Task: estimate the RPBE at r2SCAN's lattice result for C on Si's site next to vanadium (V, which isn't a vacancy) on Si's site in 4H-SiC in P63mc (4H polytype, charge -1, C1 symmetry, local vibrational mode: the highest of 5 found about its light atoms, mostly of atoms other than the defect's C, in a phonon gap) (remark: its lab check passed, but had no case like this; the defect has a further local mode, which wasn't calculated).
Answer: harmonic frequency calculated in the 96-atom host supercell with one k-point 714 cm⁻¹

Task: estimate the PBE0-D3(BJ)/SMD//B3LYP-D4 result for the aqueous SiF₃-N(CH₃)₂ + HF₂⁻ reaction (Si–N cleavage, SiCN cluster model) (3 further explicit waters, etchant at 1 mol/L, associative path) (remark: this method missed its lab check; the change with temperature is unreliable; ωB97M-V's Si-N barriers are far below those from measured etch rates).
Answer: log₁₀(k_TST/s⁻¹) per bond (80 °C, [etchant] = 1 M) 4.7

Q: What does r²SCAN give for borosilicate glass with 4 B per 15 Si and one extra Ag atom (charge 0, mean over cells) (remark: not checked against measurements; the glass is a bond-switching model)?
A: The ΔE‡ for 10 Å migration from the lowest-energy site is 0.39 eV.

Q: What does HSE give for the Si-H pair (Si_Ga–Hᵢ) in GaAs (charge +1, spin 1/2, about C3v symmetry, nucleus: Ga with 4 As at 2.44 to 2.46 Å, 5.88 Å from the atom with the most spin, mean of 3 alike) (remark: this charge is never the stable one)?
A: The net spin within the atom's Voronoi cell is 0.012 electrons, the s-orbital spin population in the atom's PAW sphere is 0.003 electrons, the p contribution to the site's PAW-sphere spin magnetisation is 0.008 electrons and the d-orbital spin population in the atom's PAW sphere is 0.001 electrons.

Task: estimate the r2SCAN ΔSCF on r2SCAN+rVV10 geometries result for an In atom (bonded to 3 C, and to O of the surface) of intact adsorbed InMe3 on clean m-HfO₂(001) (coverage 0.95 per nm²) (remark: its lab check passed, but had no case like this; the surface is metastable, as it has a lower form; its calibration, in a metal, may not carry over).
Answer: In 3d5/2 BE (vs. E_vac of the adsorbate-free surface, one-point calibration to experiment) 450.20 eV

Q: What does r2SCAN+rVV10//rev-vdW-DF2 give for Bi(O₂CCF₃)₃ in the solid state (molecules joined by long bonds, space group P21/c, 4 formula units per primitive cell) (remark: the same calculation in rev-vdW-DF2 missed its lab check on differences between like compounds)?
A: The static-lattice sublimation energy is 186.8 kJ/mol and the heat of sublimation at 298 K is 181.2 kJ/mol.

Task: estimate the optB86b-vdW result for a bilayer of GaSe-type In2SSe (S-In-In-Se from the bottom) in AbbA BaaB stacking (sites lettered from the bottom, anions in capitals) (remark: not checked against measurements).
Answer: calculated band gap 1.2 eV

Q: What does transition-state theory on HSE06-D3(BJ) on r2SCAN+rVV10 geometries give for one HF molecule on pristine freestanding 1L InSe (remark: not checked against measurements; bonds of the sheet break open; the molecule splits and forms again on the way; rough, by a factor of ten or more; no tunnelling)?
A: The log10(k/s⁻¹) for crossing the permeation barrier, per pore, from the gas at 1 bar and 25 °C is -21.0 and the log10(k/s⁻¹) for crossing the permeation barrier, per pore, from the gas at 1 bar and 400 °C is -6.6.

Task: estimate the LAK on r2SCAN geometries result for an In atom (bonded to 4 O; to 5 O without the defect; 2.72 Å from the defect) at an O vacancy (charge 0; the missing O was bonded to 2 In and 2 Ga; nearest metals Ga at 1.7 Å, In at 1.9 Å, Ga at 2.6 Å, In at 2.7 Å and Ga at 3.6 Å) in amorphous indium gallium zinc oxide with an atomic ratio of In:Ga:Zn = 2:3:1 (remark: such values missed their lab check, which had only other elements; a learned potential made the glass).
Answer: ¹¹⁵In C_Q 272 MHz

Q: What does RPBE give for Co at the coincidence interface of Mo(110) with Si-terminated 3C-SiC(111) (one solute atom per 0.84 nm², matched at 6:5 surface cells, rotated by 19.5°, SiC strained by 2.3% and 0.2%) (remark: not checked against measurements; an idealized interface, with no sites tried inside the SiC)?
A: The segregation energy at the most stable site, relative to a substitutional site in bulk Mo (negative = favorable segregation) is -0.54 eV.

Task: estimate the PBEsol on HSE06 geometries result for Y on Al's site next to interstitial N in wurtzite AlN in P63mc (charge +1, spin 1, about C1 symmetry, nucleus: Y with 6 N at 2.14 to 2.64 Å, part of the defect, 2.31 Å from the atom with the most spin) (remark: the isotropic part lacks core polarization).
Answer: isotropic hyperfine constant a of yttrium-89 4.49 MHz and ⁸⁹Y uniaxial hyperfine constant (A∥ − a_iso)/2 -2.34 MHz

Task: estimate the optB88-vdW//rev-vdW-DF2 result for the reaction Ta(CH3O)(NH2)* → Ta(CH3OH)(NH)* on N-terminated ε-TaN(10-11) (remark: the same calculation in rev-vdW-DF2 missed its lab check).
Answer: forward activation barrier from the adsorbed reactant 1.73 eV

Q: What does HSE06 ΔSCF on r2SCAN+rVV10 geometries give for an In atom (in C5H8InO3; bonded to 3 O, and to 3 O of the surface) of the adsorbed product of the step O-In(acac)2* + H2O → O-In(OH)(acac)* + Hacac (earlier: In(acac)3 binds at O-H and loses acac as Hacac) on a-InGaZnO₄ with OH coverage of 6.9 nm⁻² (coverage 0.86 per nm²) (remark: not checked against measurements; one small patch, and a learned potential made the glass; the surface is metastable, as it has a lower form; the product may have lower forms)?
A: The core-level In 3d5/2 binding-energy shift (relative to In bonded to 6 O in gaseous In(acac)3) is -0.59 eV.

Q: What does r²SCAN give for F on O's site next to Y on Ge's site in alpha-quartz GeO2 in P3121 (charge 0, atom: O with 1 Ge at 1.71 Å and 1 Y at 2.08 Å, 2.1 Å from the defect)?
A: The QTAIM atomic charge of O in the ground state is -1.29 e and the O Bader charge variation ΔQ with respect to the perfect lattice is -0.03 e.

Q: What does r²SCAN give for a Ga atom (bonded to 4 O; 3.73 Å from the defect) at interstitial H (charge +1; as a hydroxyl; nearest metals Ga at 2.3 Å, Ga at 2.4 Å, Zn at 2.5 Å, Zn at 2.6 Å and Ga at 3.1 Å) in amorphous indium gallium zinc oxide with an atomic ratio of In:Ga:Zn = 1:4:1 (remark: such values missed their lab check; a learned potential made the glass)?
A: The ⁷¹Ga quadrupole coupling constant (C_Q) is -11.8 MHz and the quadrupolar asymmetry parameter ηQ is 0.52.

Task: estimate the r²SCAN result for a freestanding NW (wire axis ∥ [001], D = 0.58 nm) of Ru₂Si in Pnma (15 atoms per repeat, as Ru10Si5) (remark: partly reconstructed from the ideal cut; magnetic here, unlike the bulk, perhaps spuriously; functionals differ widely on its moments).
Answer: smeared DOS at EF (Fermi level inside the gap) 0.0991 states/(eV atom)

Task: estimate the r²SCAN result for the Ca-N pair (Ca_Ga–N_O) in monoclinic Ga₂O₃ (in its lowest form at each charge) (remark: not checked against measurements).
Answer: charge-state +3 relaxation volume, Fermi level pinned to the valence band edge 18.8 Å3 and charge-state +3 relaxation volume, Fermi level pinned to the conduction band edge 40.5 Å3

Q: What does HSE06 ΔSCF on r2SCAN+rVV10 geometries give for a Ga atom (bonded to 3 C, and to O of the surface) of intact adsorbed GaMe3 on β-Si₃N₄(0001) slab terminated by 6.0 OH and 6.0 NH per square nanometer of surface (coverage 0.67 per nm²) (remark: not checked against measurements; the surface is metastable, as it has a lower form)?
A: The ΔBE(Ga 2p3/2) relative to Ga bonded to 3 C in GaMe3(g) is -1.17 eV.

Task: estimate the PW6B95-D3(BJ)//ωB97X-D3(BJ) result for the gas-phase oxidative addition Mo(EtCp)2 + H2 → MoH2(EtCp)2 (remark: the same calculation in ωB97M-V missed its lab check on activation energies).
Answer: H(TS) − H(separated reactants) at 298 K on the triplet (S = 1) surface 75.7 kJ/mol

Task: estimate the RPBE//rev-vdW-DF2 result for the step NH₂* + O* → NH* + OH* on the C54 TiSi₂(131) surface terminated by Si/Ti (setting a < b < c) (remark: not checked against measurements).
Answer: reaction energy at infinite separation of the adsorbed species 0.15 eV

Q: What does r²SCAN give for Ti solute atom in the Σ9 (114)/[11̄0] symmetric tilt GB of face-centred cubic Ir (substituting for Ir 0.6 Å from the boundary plane, one solute atom per 1.25 nm²) (remark: this method missed its lab check)?
A: The E_seg relative to a substitutional site in bulk Ir (negative if bound) is -0.11 eV.

Task: estimate the HSE result for the Fe-Be pair (Fe_Ga–Beᵢ) in GaN (charge +1, spin 2, about Cs symmetry, nucleus: Ga with 4 N at 1.92 to 1.96 Å, 3.23 Å from the atom with the most spin) (remark: the isotropic part lacks core polarization).
Answer: A_iso(⁶⁹Ga) 12.4 MHz and axial hyperfine coupling constant b of ⁶⁹Ga (with A∥ = a + 2b) 1.10 MHz

Q: What does transition-state theory with Eckart tunneling on PW6B95-D3(BJ)//ωB97X-D3(BJ) give for the gas-phase protolysis MoHCp2(OH) + H2O → MoCp2(OH)2 + H2 (remark: the same calculation in ωB97M-V missed its lab check on rates)?
A: The log₁₀ of the rate coefficient in cm³ molecule⁻¹ s⁻¹ at 100 °C in the high-pressure limit is -40.7, the log₁₀ of the rate coefficient in cm³ molecule⁻¹ s⁻¹ at 200 °C in the high-pressure limit is -35.0, the log₁₀ of the rate coefficient in cm³ molecule⁻¹ s⁻¹ at 300 °C in the high-pressure limit is -31.1 and the log₁₀ of the rate coefficient in cm³ molecule⁻¹ s⁻¹ at 400 °C in the high-pressure limit is -28.4.

Q: What does r2SCAN+rVV10 give for one Cs atom on free-standing monolayer 1H-WS2 with two neighbouring S vacancies in the upper face (where it lands from below)?
A: The Bader charge on the Cs atom is 0.90 e, the atomic moment of cesium by Hirshfeld analysis is 0.00 μ_B, the net spin moment is 1 μ_B and the shortest Cs-S distance is 3.38 Å.

Task: estimate the HSE06 on r2SCAN+rVV10 geometries result for zinc-blende Al₀.₆₇Sc₀.₃₃N co-doped with 8.33% Ti on the cation sublattice and 8.33% C on the anion sublattice (stress-free, one quasi-random Al28Sc16Ti4C4N44 cell) (remark: not checked against measurements).
Answer: energy referenced to the wurtzite polymorph 131.6 meV per formula unit

Task: estimate the HSE06 ΔSCF on r2SCAN+rVV10 geometries result for a C atom (in C5H2F6O2; bonded to O and 2 C) of reacted hexafluoroacetylacetone (enol) (inserted into a surface Si-Si bond) on Si(100)-(2×1), with one F on each dimer atom (coverage 0.85 per nm²) (remark: its lab check passed, but had no case like this; other products may be lower).
Answer: C 1s BE (vs. E_vac of the adsorbate-free surface, one-point calibration to experiment) 292.65 eV

Task: estimate the LAK on r2SCAN geometries result for an In atom (bonded to 4 O; to 5 O without the defect; 2.46 Å from the defect) at an O vacancy (charge 0; the missing O was bonded to 3 In and 1 Zn; nearest metals In at 1.7 Å, Zn at 1.9 Å, In at 2.5 Å, In at 2.6 Å and In at 3.2 Å) in amorphous In-Ga-Zn oxide (In:Ga:Zn = 2:1:3) (remark: such values missed their lab check, which had only other elements; a learned potential made the glass; includes a lasting rearrangement of the glass; the sign means little, as η is near 1).
Answer: ¹¹⁵In C_Q 257 MHz

Q: What does DFT-LDA give for bilayer GaS (parallel, AbbA BccB → AbbA CaaC sliding) (under a vertical pressure of 4 GPa, sites lettered from the bottom, anions in capitals) (remark: not checked against measurements)?
A: The shear domain wall energy (Frenkel-Kontorova model) is 1.311 eV/nm, the γDW (tensile, Frenkel-Kontorova) is 2.126 eV/nm and the tensile domain wall thickness in the FK model is 3.79 nm.

Task: estimate the r2SCAN+rVV10//rev-vdW-DF2 result for the reaction HCOOH* → CHOH* + O* on Rh(111) precovered with 1.3 hfac per nm² (1.57 nm² cell, hfac: hexafluoroacetylacetonate) (remark: not checked against measurements; the slab's lower magnetic state isn't used).
Answer: reaction energy at infinite separation of the adsorbed species 0.10 eV

Task: estimate the r2SCAN+rVV10 result for the band of the bend of OH bonded to Hf and Si (one mode per cell) at the reacting site after the step Hf-O-H* + TiCl4 → Hf-O-TiCl3* + HCl (earlier: HfCl4 binds at O-H and loses Cl as HCl, then H2O replaces the grafted group's Cl with OH, releasing HCl (three times)) on α-cristobalite SiO2(101) with 4.9 single silanols per nm² (1.6 nm² cell) (remark: such values missed their lab check in r2SCAN+rVV10; the product may have lower forms).
Answer: harmonic vibrational frequency 1122 cm⁻¹ and harmonic wavenumber after deuteration (H → D) 875 cm⁻¹

Q: What does RPBE at r2SCAN's lattice give for the B-vacancy pair (B_Si–V_Si) in zinc blende SiGe (an ordered alloy, charge 0, Cs symmetry, local vibrational mode: the 2nd highest of 3) (remark: the cell may be too small; may depend on the cell's size and k-points)?
A: The harmonic frequency is 558 cm⁻¹.

Task: estimate the GGA-PBEsol result for Gd:ZrO₂ in the antipolar Pbca phase, 12.5 cation% Gd, with compensating V_O on 3.12% of O sites (clamped to the polar phase's (111) plane at 0% biaxial strain, in its own lowest orientation, one quasi-random Zr28Gd4O62 cell) (remark: not checked against measurements).
Answer: shortest axis of the pseudocubic unit cell 5.084 Å, intermediate edge length of the pseudocubic cell 5.150 Å and max(apc, bpc, cpc) 5.251 Å